Calculated properties

Compound & Symmetry & System & Method & Result \\
\hline
KMg2Cd2As3 & R-3m & neutral As vacancy (4-fold site), 32-atom cell, from the pure elements & r2SCAN & formation energy 2.55 eV \\
Cu2SnTe3 & No. 8 & - & LDA & near-Fermi-level density of states (DOS, window half-width ≈ 0.4 eV) 0.214 states/eV per atom \\
Ag12Au3Cu & No. 123 & palladium dopant on a gold site (Pd_Au) (site 1 of 2), sublattice concentration 1/6 & SevenNet-l3i5 (machine-learned potential) & substitution energy E_sub -0.08 eV \\
BaIrZr (100) surface & No. 129 & 14.0 Å thick & r2SCAN & average nearest-neighbor distance ⟨dNN⟩ 2.827 Å; geometric slab thickness excluding atomic radii 11.98 Å; shortest nearest-neighbor distance 2.511 Å \\
ClLuMoO4 (001) surface & No. 2 & 13.0 Å thick & PBEsol & surface energy 0.36 J/m2 \\
Mg2O4Si & No. 36 & niobium dopant on a silicon site (Nb_Si), sublattice concentration 1/6 & HSE06 & lattice parameter a 2.817 Å; cell parameter along the b axis 9.471 Å; lattice constant c 9.455 Å; avg. dopant–NN distance (6 neighbors) 2.029 Å; change in average atomic volume 4.215 % \\
PdSe2 & - & (11-20)-oriented film, ~8 Å thick, outermost Pd replaced by Pt & SOGGA & work function φ 5.01 eV \\
AcBr2I & No. 63 & neutral bromine interstitial (Br_i), cell size N_atoms = 24 & LDA & calculated maximum gap around the Fermi energy 1.383 eV; calculated occupied-unoccupied gap 0.000 eV \\